Computed values

Calculations on the WBr5 + Si2H6 → WHBr4 + SiH3SiH2Br ligand-exchange transition state in the gas phase (reaction path with spin multiplicity 2) with ωB97X-D3(BJ) yield a W···Br separation in the bond undergoing cleavage of 2.65 angstrom, an order of the breaking tungsten-bromine bond from Mayer analysis of 0.55, a Si···H separation in the bond undergoing cleavage of 1.77 angstrom, an order of the breaking silicon-hydrogen bond from Mayer analysis of 0.30, a length of the forming W–H bond of 1.74 angstrom and a Mayer's bond order for the nascent tungsten-hydrogen bond of 0.57.